When neutral V_C in HfZrCN (#160) (28-atom supercell, referenced to the pure elements) is calculated with MACE-MPA-0 (machine-learned potential), the defect formation enthalpy ΔHf is 1.95 eV.

When neutral Ge_Si (site 2 of 4) in GeSi2N4 (#6) (28-atom supercell, referenced to the pure elements) is calculated with PET-OMat-S (machine-learned potential), the defect formation enthalpy ΔHf is 2.33 eV.